Calculated properties

With PBEsol on HSE06 geometries, we obtain for N on Si's site next to a vacancy of Si in diamond cubic Si [Fd-3m] (charge 0, spin 1/2, about Cs symmetry, nucleus: Si with 4 Si at 2.35 to 2.36 Å, 5.88 Å from the atom with the most spin) (remark: the isotropic part lacks core polarization) a ²⁹Si isotropic hf coupling (A_xx + A_yy + A_zz)/3 of -14.1 MHz and an axial component b of the ²⁹Si hyperfine tensor (A∥ = a + 2b) of -1.55 MHz. Calculations on the (Al_Si–Al_Si) defect complex in alpha-quartz silica (charge -1, spin 1/2, about C1 symmetry, nucleus: Si with 4 O at 1.58 to 1.62 Å, 3.92 Å from the atom with the most spin) with DD-PBE0 on HSE06 geometries (remark: the isotropic part lacks core polarization) yield a ²⁹Si isotropic hf coupling (A_xx + A_yy + A_zz)/3 of 0.36 MHz and an axial component b of the ²⁹Si hyperfine tensor (A∥ = a + 2b) of -0.33 MHz. Calculations on a Tiᵢ center in 4H-silicon carbide [P6₃mc] (4H polytype, charge +1, spin 3/2, about C3v symmetry, nucleus: Si with 4 C at 1.86 to 1.97 Å and 1 Ti at 2.47 Å, 2.47 Å from the atom with the most spin, mean of 3 alike) with DD-PBE0 on HSE06 geometries (remark: the isotropic part lacks core polarization) yield a ²⁹Si isotropic hf coupling (A_xx + A_yy + A_zz)/3 of 7.69 MHz and an axial component b of the ²⁹Si hyperfine tensor (A∥ = a + 2b) of 0.35 MHz. With r²SCAN on HSE06 geometries, we obtain for the (C_Si–Oᵢ) defect complex in beta-silicon nitride [P6₃/m] (charge -1, spin 1/2, about C1 symmetry, nucleus: Si with 4 N at 1.71 to 1.74 Å, 1.71 Å from the atom with the most spin) (remark: this charge is never the stable one; the isotropic part lacks core polarization) a ²⁹Si isotropic hf coupling (A_xx + A_yy + A_zz)/3 of 31.8 MHz and an axial component b of the ²⁹Si hyperfine tensor (A∥ = a + 2b) of -1.28 MHz.